formula, space group, case, theory, remark, average distance between the defect Al atom and 3 neighboring O atoms [Å]
wurtzite ZnO, P63mc, "Al on Zn's site next to a vacancy of Zn, charge -1, C1 symmetry", RPBE at r²SCAN's lattice, "the defect has a further local mode, which wasn't calculated", 1.777